DFT results

r2SCAN predicts that cadmium substituting for gallium paired with fluorine substituting for nitrogen in wurtzite GaN (net charge +1 e) has an average Bader charge of 2 Ga atoms 3.9 Å from the defect center of 1.62 e, an average Bader charge of 2 N atoms 4.0 Å from the defect center of -1.60 e and an average Bader charge of 2 Ga atoms 4.1 Å from the defect center of 1.62 e.
r2SCAN predicts that Ga on Zr's site in amorphous Ru50Zr50 (mean over sites) (remark: a learned potential made the glass) has a q_Bader(Ga) of -0.02 e, a volume of the Bader basin of Ga of 15.8 Å^3, a magnetic moment on Ga of 0 μB and a minimum interatomic distance to Ga of 2.63 angstrom.
r2SCAN predicts that an extra Ga atom in amorphous Ni50Ta50 (relaxed from the largest voids, mean over sites) (remark: a learned potential made the glass) has a net Bader charge on Ga at the saddle point of the lowest-barrier jump of -0.33 e, a V_B(Ga) at the TS of the lowest-E_a hop of 14.1 Å^3, a local magnetic moment of Ga at the transition state of the lowest-barrier jump of 0 μB and a nearest-neighbor distance of Ga at the saddle point of the lowest-barrier hop of 2.31 angstrom.
r2SCAN on r2SCAN+rVV10 geometries predicts that a surface Ga atom (bonded to 3 As, and to O of the adsorbate; 0.5 Å below the adsorbate-free surface's top heavy atom) beside reacted H2O2 (split into H2O (on Ga) and O (on As and Ga)) on clean (110)-oriented GaAs surface (adsorbate coverage of 0.74 per nm²) (remark: other products may be lower) has a Bader effective charge of gallium in the ground state of 0.82 e and a net Bader charge of the core-ionized gallium atom, core-hole charge included of 0.78 e.
r2SCAN on r2SCAN+rVV10 geometries gives a surface Ga atom (bonded to 3 O, and to F of the adsorbate; 0.1 Å below the adsorbate-free surface's top heavy atom; one of 3 alike) beside reacted NF3 (split into NO (with O from the slab, with no bond to the surface) and 3 × F (on Ga)) on clean β-Ga₂O₃(010) slab (adsorbate coverage of 0.73 per nm²) (remark: the surface is metastable, as it has a lower form; other products may be lower) a Bader effective charge of gallium in the ground state of 1.91 e, a net Bader charge of the core-ionized gallium atom, core-hole charge included of 2.30 e and a spread of the Ga 2p3/2 initial-state shifts across like atoms (highest minus lowest) of 0.10 eV.